Simulation summary

Sr$_{2}$Ge$_{3}$O$_{8}$ in C2/m by DFT-r2SCAN -> m*$_{h}$,b 2.5 m₀, hole mass 3° off the a-axis 4.4 m₀, effective mass of holes at 3° to the ab-plane normal 13 m₀
Sr$_{2}$TmNbO$_{6}$ in Imm2 by DFT-HSE06 (remark: 4f levels left out) -> theoretical min. direct gap 4.54 eV
Ca$_{2}$YAu$_{3}$ in Cmmm by DFT-r2SCAN -> real part of the dielectric function at 633 nm -7.3, ε$_{2}$ at 633 nm 4.4
chervetite (lead(II) pyrovanadate) by r²SCAN + SOC -> VB spin splitting 0.00 meV, valence-band spin-splitting coefficient α 0.00 eV Å, conduction-band spin splitting 0.00 meV, conduction band spin splitting parameter α$_{c}$ 0.00 eV Å
Rb$_{2}$Er$_{2}$HfTe$_{6}$ in C2/m by r²SCAN+rVV10 -> m*$_{h}$,b 0.29 m₀, hole eff. mass (a direction) 0.31 m₀, effective hole mass along the ab-plane normal 8.0 m₀
Na$_{2}$VCl$_{4}$ in Cmmm by r²SCAN+U -> cell volume per atom 23.9 Å³/atom
ScPt$_{2}$Ga in P6$_{3}$/mmc by DFT-r2SCAN -> shear modulus of elasticity 46.5 GPa, Young's modulus 128 GPa, Poisson ratio 0.37, mass per unit volume 12.3 g cm⁻³, bulk modulus 164 GPa, universal anisotropy factor A$_{U}$ 0.23
PdPtAuIn in F$\bar{4}$3m by DFT-r2SCAN -> number of 4d electrons per palladium atom in filled states 9.4, barycentre of the filled part of the Pd 4d band referenced to the Fermi energy -2.78 eV, number of 5d electrons per platinum atom in filled states 9.2, barycentre of the filled part of the Pt 5d band referenced to the Fermi energy -3.02 eV, number of 5d electrons per gold atom in filled states 9.7, barycentre of the filled part of the Au 5d band referenced to the Fermi energy -4.47 eV
SrLaAuS3 in Cmcm by r²SCAN shifted to the HSE06 gap -> long-wavelength index of refraction 2.52, high-frequency relative permittivity 6.34, index of refraction at 589 nm 2.71, optical anisotropy Δn in the long-wavelength limit 0.059, birefringence (λ = 589 nm) 0.078, threshold energy for direct absorption of 1 per micrometer 2.59 eV
La$_{2}$Ta$_{2}$O$_{5}$Se$_{2}$ in I4/mmm by DFT-r2SCAN -> compression modulus 104 GPa
Ca$_{2}$HfTaAs$_{4}$ in P2/m by DFT-r2SCAN -> Fermi-level density of states g(E$_{F}$) in the presence of SOC 0.31 per eV per atom
CsEu$_{2}$I$_{5}$ in P2$_{1}$/c by r²SCAN+rVV10 -> splitting between the top valence band and the next same-spin band 0.00 eV, energy separation between the spin-up and spin-down valence-band maxima 2.36 eV